Computed values

crystal	system	method	remark	result
F/Al(100) at a coverage of 0.8 atoms/nm²	recoil ejection of AlF from the surface, kick along the outward normal to the group AlF as a whole with ligands that it shared with its neighbours, which has 8 Al-Al and 1 F-Al bonds to the surface and whose Al lies 1.16 Å below the highest atom, 1.27 nm² cell at 0 K	r2SCAN+rVV10 on r2SCAN geometries	the same calculation in r2SCAN missed its lab check on differences between elements' cohesive energies	E_removal (neutral AlF to infinite separation, unrelaxed) 3.02 eV
clean m-WO3(001)	recoil ejection of O from the surface, O recoil perpendicular to and away from the surface, outermost site, 1 O–W surface bond, cell area 1.08 nm², 0 K	RPBE on r2SCAN geometries	not checked against measurements	vertical dissociation energy for removing a neutral oxygen atom at fixed geometry 7.54 eV
fluorinated monoclinic HfO2(001), with 7.6 bridging F per nm²	recoil ejection of HfF2 from the surface, kick along the outward normal to the group HfF2 as a whole with ligands that it shared with its neighbours, which has 4 Hf-O and 2 F-Hf bonds to the surface and whose Hf lies 1.13 Å below the highest atom, 1.06 nm² cell at 0 K	RPBE on r2SCAN geometries	not checked against measurements	E_removal (neutral HfF2 to infinite separation, unrelaxed) 14.77 eV
(2×1)-reconstructed Si(100) surface with one H per dimer atom, of which 6.8 per nm² are then replaced with I	recoil ejection of SiI from the surface, outward momentum normal to the surface imparted to the entire SiI moiety, attached via 3 Si–Si bonds with its Si lying 2.45 Å beneath the topmost atom, 1.18 nm² simulation cell, 0 K	r²SCAN	this method missed its lab check on differences between elements' cohesive energies	E_removal (neutral SiI to infinite separation, unrelaxed) 5.94 eV
initially bare Ge(100), with buckled dimers (p(2×2)), then modified (added F: 1.6 per nm²)	recoil ejection of F from the surface, kick along the outward normal to the F atom, which has 1 F-Ge bond to the surface and is outermost, 1.28 nm² cell at 0 K	HSE06 on r2SCAN geometries	the same calculation in r2SCAN missed its lab check on differences between elements' cohesive energies	vertical dissociation energy for removing a neutral fluorine atom at fixed geometry 4.66 eV
H-terminated Si0.5Ge0.5(100)-(2×1) (one H per dimer atom)	recoil ejection of H from the surface, θ = 50° from the outward normal, φ random over open azimuths, highest atom H bound to the surface by 1 H-Ge bond, 1.22 nm² cell, T = 0 K	PBEsol on r2SCAN geometries	not checked against measurements	vertical dissociation energy for removing a neutral hydrogen atom at fixed geometry 3.16 eV
fluorinated Al2O3(1-102) (α phase) with 8.2 terminal and 8.2 bridging F atoms/nm²	recoil ejection of AlF from the surface, Al at z_top − 1.57 Å (z_top = highest atom), AlF kicked as one unit along the outward normal, bonded to the surface via 3 Al-O and 2 Al-F, A = 1.22 nm², T = 0 K	r²SCAN	not checked against measurements	E_removal (neutral AlF to infinite separation, unrelaxed) 11.06 eV
surface of amorphous InGaZnO4, initially bare, with 7.7 HCl per nm² added	recoil ejection of ZnCl from the surface, ZnCl with its bridging ligands kicked collectively along the outward normal, 1 Zn–O + 2 Zn–Cl + 1 Cl–Zn bonds to the surface, Zn depth 0.91 Å below the top atom, cell area 1.16 nm², 0 K	PBEsol on r2SCAN geometries	not checked against measurements; a learned potential made the glass	E_removal (neutral ZnCl to infinite separation, unrelaxed) 6.93 eV
initially bare MgO(100), then modified (O replaced by 2 Cl: 2.8 per nm²)	recoil ejection of Mg from the surface, kick along the outward normal to the Mg atom, which has 1 Mg-O and 3 Mg-Cl bonds to the surface and lies 0.40 Å below the highest atom, 1.41 nm² cell at 0 K	HSE06 on r2SCAN geometries	not checked against measurements	vertical dissociation energy for removing a neutral magnesium atom at fixed geometry 9.92 eV
bare TiN(100) modified by 2:1 O-for-N replacement (8.4/nm²)	recoil ejection of TiO from the surface, whole-group outward normal kick of TiO (shared ligands counted), surface bonds 3 Ti-O + 1 O-Ti, Ti depth 0.61 Å below the highest atom, 0.71 nm² cell at 0 K	r²SCAN	not checked against measurements	E_removal (neutral TiO to infinite separation, unrelaxed) 13.28 eV
initially bare cubic TaN(100), then modified (added Cl: 1.3 per nm²)	recoil ejection of Cl from the surface, Cl recoil perpendicular to and away from the surface, outermost site, 1 Cl–Ta surface bond, cell area 0.77 nm², 0 K	r2SCAN+rVV10 on r2SCAN geometries	not checked against measurements	vertical dissociation energy for removing a neutral chlorine atom at fixed geometry 4.81 eV
p(2×1)-O/W(110) with O at 0.5 ML in 3-fold hollow sites	recoil ejection of O from the surface, 50° off-normal (outward) kick at a random open azimuth on the outermost O atom, 3-fold O-W bonded to the surface, 1.13 nm² surface cell at 0 K	r2SCAN+rVV10 on r2SCAN geometries	the same calculation in r2SCAN missed its lab check on differences between elements' cohesive energies	vertical dissociation energy for removing a neutral oxygen atom at fixed geometry 7.50 eV
a-Si3N4 with NH2 and NH (reconstructed) + 3.4 HF nm⁻²	recoil ejection of Si from the surface, kick along the outward normal to the Si atom and not to its ligands, which has 3 Si-N and 1 Si-F bonds to the surface or its ligands and lies 2.02 Å below the highest atom, 1.16 nm² cell at 0 K	HSE06 on r2SCAN geometries	not checked against measurements; a learned potential made the glass	vertical dissociation energy for removing a neutral silicon atom at fixed geometry 19.16 eV